First-principles data

[PBEsol] In2AlN2P (P3m1, #156): B0 = 110 GPa
[PBEsol] Sc3CoAl3Ge2 (P-62m, #189), under biaxial strain of +1% in the (10-10) plane (remark: without LO-TO splitting): ω_max(Γ) = 385 cm^-1
[LDA (VWN)] AuPd (I41/amd, #141) (remark: doubtful): average Fermi velocity = 2.998 10⁵ m/s
[LAK] NiAs-type AlP (P63/mmc, #194): volume = 15.9 Å³ per atom
[HSE06] CuSnAsSe (R3m, #160): formation energy = -0.27 eV per atom
[WC] Li3Cu (Fm-3m): volume = 15.0 Å³ per atom
[r2SCAN] MgZrIrRh (F-43m): formation energy = -0.86 eV per atom
[r2SCAN] inverse spinel Mg2SnO4 (Imma, #74): theoretical density = 4.763 g/cm³, avg. NN distance rNN = 2.017 Å, cell length a = 6.040 Å, unit-cell edge length b = 6.218 Å, lattice parameter c = 8.589 Å, shortest Sn nearest-neighbor distance = 2.034 Å [lab value: Mg2SnO4 (spinel, Fd-3m): density = 4.864 g/cm³ (X-ray density)]
[HSE06] Ga3Al2BAs6 (P3m1, #156): calculated Eg^dir = 0.688 eV
[PBEsol+SOC] Pb2SnSTeSe (Imm2, #44) (remark: doubtful: it includes the strain energy of another functional's geometry): formation energy = -0.38 eV per atom
[HSE06] Sn7STe6 (R-3m, #166) (remark: doubtful: the gap is so narrow that the bands may be crossed or inverted): calculated E_gap = 0.11 eV
[PBEsol] In4PAsSb2 (Amm2): B0 = 50 GPa
[r2SCAN] MgSn5 (P-62m, #189): calculated E_gap = 0.00 eV
[PBEsol] NaAgS (P-6m2, #187): formation energy = -0.55 eV per atom
[HSE06] MoAl (Cmcm, #63): density of states N(E) averaged over approximately EF ± 0.2 eV = 0.584 states/eV per atom, average Fermi velocity = 4.374 10⁵ m/s
[PBEsol] SrGa2O4 (C2, #5): wavenumber of the lowest-lying optical phonon at the Brillouin zone centre (negative if imaginary) = 55.64 cm^-1, average electronic part of the relative permittivity = 3.460, isotropically averaged refractive index n(λ → ∞) = 1.860